Calculated properties

Hf1 Se1 Te3 Zr1 (space group Cm, monoclinic), atomically thin sheet, 1-layer slab | rVV10 | density of states within about 0.2 eV of the Fermi level 0.231 states/eV per atom
(10-11)-oriented Ag3 Au3 Ga1 surface (space group P63/m, hexagonal), thickness t = 7.6 Å | HSE06 | work function 4.5 eV
Ge1 Ni1 V1 (space group P63mc, hexagonal) | PBEsol | lattice constant a 4.028 Å | lattice constant c 5.305 Å
Zr6IrTeSe (space group P-62c) | r2SCAN | formation energy -0.8 eV/atom
Y2GeSb, (001) film, about 8 Å thick (on the ordered crystal's own axes), with Lu for the outermost Y | PBEsol | mean distance to the nearest neighbour 2.861 Å | height between the outermost atoms 6.808 Å | distance from a replaced site to the nearest atom of the rest of the film 2.928 Å
(001)-oriented Ca1 La4 N4 surface (space group I4/m, tetragonal), thickness t = 7.9 Å | HSE06 | theoretical band gap 0.0 eV
C4 Si3 Ti1 (space group Amm2, orthorhombic), vanadium dopant on a titanium site, 1 in every 6 substituted | r²SCAN+D3(BJ)-ATM | substitution energy 1.0 eV
CdHgS2 (space group Pna21), (100) surface, 14.3 Å film | LDA (remark: doubtful: it includes the strain energy of another functional's geometry) | surface energy 0.4 J/m2
half-Heusler YbPtBi, aluminum dopant on a platinum site, 1 in every 16 substituted | r2SCAN (remark: doubtful) | density of states within about 0.4 eV of the Fermi level 5.376 states/eV per atom
(010)-oriented Fe1 Nb2 Ta3 surface (space group Cmmm, orthorhombic), thickness t = 13.5 Å | HSEsol (remark: doubtful) | magnetic moment 0.3 μB/atom
(110)-oriented Ta1 W5 surface (space group C2/m, monoclinic), thickness t = 9.0 Å | HSE06 | theoretical band gap 0.0 eV
(10-11)-oriented AlB2-type chromium diboride surface, thickness t = 5.8 Å | HSE06 (remark: doubtful: it includes the strain energy of another functional's geometry) | surface energy 2.7 J/m2
HfTi4W (space group Cmmm) | PET-MAD-S 1.6 (machine-learned potential) | bulk modulus 113 GPa
ZrCrNi4 (space group F-43m), Ta substituting for Zr, 1 in 4 | PBEsol+DMFT (remark: not the ground state) | largest lasting moment of a d shell in the paramagnet 4.007 μB | largest instantaneous moment of a d shell 4.145 μB
Cd4 S1 Se2 Te1 (space group R3m, rhombohedral), neutral fluorine interstitial, 48-atom supercell, referenced to the pure elements | r2SCAN | formation energy -2.1 eV
FeB (space group Pnma), (001) surface, 5.9 Å film | PBEsol | mean distance to the nearest neighbour 1.889 Å | distance between the film's outermost nuclei 4.884 Å | shortest distance between two atoms 1.678 Å